{"formula": "Ti4RhBi2", "sg": "C2/c", "case": "neutral titanium vacancy (V_Ti), 28-atom supercell", "xc": "vdW-DF-cx", "remark": "doubtful: the average over energy may be far from the value at the Fermi level itself, and can even change the other way", "density of states within about 0.4 eV of the Fermi level [states/eV per atom]": 1.073}
{"formula": "CrCuMn2O4F4", "sg": "Immm", "xc": "rVV10", "remark": "doubtful: the cell isn't fully relaxed", "density of states within about 0.4 eV of the Fermi level [states/eV per atom]": 0.371, "spin polarisation near the Fermi level [%]": 94.67, "largest spin moment on one atom [μB]": 3.200, "energy of mixing from CuMnO2F2 and CrMnO2F2 in the Cmmm structure [meV/atom]": -4.513}
{"formula": "D022 NbAl3", "xc": "TM", "density of states within about 0.4 eV of the Fermi level [states/eV per atom]": 0.180}
{"formula": "AuAg", "sg": "P-3m1", "xc": "DFT-HSE06", "remark": "doubtful", "density of states within about 0.4 eV of the Fermi level [states/eV per atom]": 0.293}
{"formula": "SrLa3Rh8", "sg": "R3m", "xc": "DFT-HSE06", "density of states within about 0.4 eV of the Fermi level [states/eV per atom]": 0.504}
{"formula": "ordered TiTa0.5Nb1.5", "sg": "P-1", "xc": "DFT-PBEsol", "density of states within about 0.4 eV of the Fermi level [states/eV per atom]": 1.461}
{"formula": "CuNi2TeO6", "sg": "R3", "case": "Bi substituting for Cu, 1 in 4", "xc": "DFT-PBEsol", "density of states within about 0.4 eV of the Fermi level [states/eV per atom]": 0.437, "spin polarisation near the Fermi level [%]": -38.10, "net spin moment of the cell [μB]": 1.999, "largest spin moment on one atom [μB]": 1.406}
{"formula": "TaNbMoRh", "sg": "F-43m", "case": "neutral Mo-on-Ta antisite, 32-atom cell", "xc": "AM05", "density of states within about 0.4 eV of the Fermi level [states/eV per atom]": 0.877}